- tetragonal CoGaGe(1 0 0) surface (No. 129), 3.9 Å thick layer: DFT (PBEsol) (remark: doubtful) largest local magnetic moment (spin contribution) 0.000 μ_B
- rhombohedral Ga4AlN2As3(11-20) surface (No. 160), 3.7 Å thick layer: HISS ionization potential (IP) 6.20 eV
- tetragonal MoNiAu2 (No. 99), neutral Ni_Au defect (next to 8 Au and 4 Ni), 32-atom cell, μi = μi(pure element): hybrid DFT (HSE06) (remark: doubtful: it includes the strain energy of another functional's geometry) defect formation enthalpy ΔHf 0.42 eV
- AgBrCl, neutral Ag vacancy in a sheet, 36-atom cell: DFT-LDA DOS near EF (about ±0.4 eV) 0.775 states/eV per atom
- trigonal ordered ZrNi2In0.5Ga0.5 (No. 164): hybrid DFT (HSE06) calculated electronic band gap 0.00 eV
- tetragonal CuInSn(1 0 0) surface (No. 129), 9.0 Å thick layer: N12 work function 3.91 eV
- monoclinic Nb6CP2 (No. 12): PBEsol+DMFT maximum dynamically screened moment of a d shell in the paramagnetic state 0.062 μ_B, largest unscreened (instantaneous) d-shell local moment 1.718 μ_B
- chalcopyrite CuAlSe2 (No. 122), Ru_Al defect, 1/10 substitution: r2SCAN+D3(BJ)-ATM net spin magnetic moment per cell 1 μ_B, largest local magnetic moment (spin contribution) 0.735 μ_B